Simulation summary

crystal & symmetry & system & theory & remark & principal ²⁷Al hyperfine coupling of smallest magnitude [MHz] & principal ²⁷Al hyperfine coupling of second-largest magnitude [MHz] & largest-magnitude principal value of the ²⁷Al hyperfine tensor [MHz] \\
\hline
wurtzite AlN & P63mc & C on N's site next to C on N's site, charge +3, spin 1/2, about Cs symmetry, nucleus: Al with 3 N at 1.81 to 2.19 Å, 2 C at 1.93 to 2.24 Å and 2 Al at 2.61 Å, 2.24 Å from the atom with the most spin & hybrid DFT (HSE06) & the isotropic part lacks core polarization & 130 & 131 & 176 \\
α-alumina & - & Rh on the Al site, charge -2, spin 1, about C3 symmetry, nucleus: Al with 6 O at 1.78 to 2.00 Å, 3.59 Å from the atom with the most spin, mean of 3 alike & hybrid DFT (HSE06) & the isotropic part lacks core polarization & 0.66 & 1.15 & 2.12 \\